Computed values

| crystal | space group | functional | remark | E_form [eV/atom] |
|---|---|---|---|---|
| Eu2Ca4Sn5Pb3 | C2, monoclinic | hybrid DFT (HSE06) | doubtful: it includes the strain energy of another functional's geometry | -0.5 |
| Sr3PbO4 | Pm-3m | DFT (r2SCAN) | - | -2.5 |
| Mg2Y2Rh4Sn3Si | Cm, monoclinic | DFT (PBEsol) | - | -0.7 |
| Ga2SnTe | I-42d, tetragonal | DFT (r2SCAN) | - | -0.2 |
| Ti2MoAu | Fm-3m, cubic | r²SCAN+SOC | doubtful: it includes the strain energy of another functional's geometry | -0.3 |
| ZrNb5Ir2 | P-4m2, tetragonal | hybrid DFT (HSE06) | doubtful: it includes the strain energy of another functional's geometry | -0.6 |
| Ni4CuSe8 | F-43m, cubic | DFT (PBEsol) | - | -0.3 |
| IrNi6CuAg4 | Imm2 | DFT (PBEsol) | - | 0.2 |
| TaTi4Tl3 | Cmmm, orthorhombic | DFT (PBEsol) | - | 0.0 |
| Mn3FeB4 | Pm | r²SCAN+rVV10 | - | -0.5 |
| Rb2CuAuIBr5 | Fmm2, orthorhombic | PET-OMat-S (machine-learned potential) | - | -1.0 |
| In3Ge | I4/mmm, tetragonal | RPA@r²SCAN | - | 0.2 |
| Y2Sc2Cu4O4TeSe3 | I4mm, tetragonal | DFT (r2SCAN) | - | -2.1 |
| TiSiC2 | P-4m2, tetragonal | AM05 | - | 0.0 |
| Cu8Sn3 | C2/m | DFT (r2SCAN) | - | 0.1 |
| TiTaNbRh | F-43m | GAM | doubtful: it includes the strain energy of another functional's geometry | -0.2 |
| CaNi2Cu4 | I4/mmm | hybrid DFT (HSE06) | doubtful: it includes the strain energy of another functional's geometry | 0.0 |
| Ga3Al2NP4 | Cm, monoclinic | r²SCAN+D3(BJ) | doubtful: it includes the strain energy of another functional's geometry | -0.6 |
| rock-salt gadolinium phosphide | - | hybrid DFT (HSE06) | doubtful: it includes the strain energy of another functional's geometry | -1.7 |
| CuPd6AuSn4 | P-3m1 | MACE-MPA-0 (machine-learned potential) | - | -0.4 |
| PtPd6Au2 | C2/m | MACE-MPA-0 (machine-learned potential) | - | 0.0 |
| Zr6AlGaSe2 | Amm2, orthorhombic | optPBE-vdW | - | -0.7 |
| Li5CuO4 | P-1 | DFT (r2SCAN) | - | -1.7 |
| Cu4Zn2Si2TeSe7 | P1 | DFT (PBEsol) | - | -0.3 |
| TiTa3Nb2Ge3 | R3, rhombohedral | optB88-vdW | doubtful: it includes the strain energy of another functional's geometry | 0.0 |
| Zn6SnO8 | Fm-3m, cubic | DFT (LDA) | doubtful: it includes the strain energy of another functional's geometry | -1.6 |
| Sr2Sc2O5 | C2/m, monoclinic | DFT (LDA) | doubtful: it includes the strain energy of another functional's geometry | -3.5 |
| Pd13Sn2 | P-1 | DFT (PBEsol) | - | -0.3 |
| Na2AgAuPb2Se4 | P-1, triclinic | rSCAN | doubtful: it includes the strain energy of another functional's geometry | -0.6 |
| CdHgZn8Se6Te4 | C2, monoclinic | SevenNet-0 (machine-learned potential) | - | -0.6 |
| La2Co3Ir3Rh4 | Imm2, orthorhombic | DFT (r2SCAN) | doubtful: it includes the strain energy of another functional's geometry | -0.3 |
| V2CrMn | Fm-3m, cubic | PET-OMat-S (machine-learned potential) | - | -0.2 |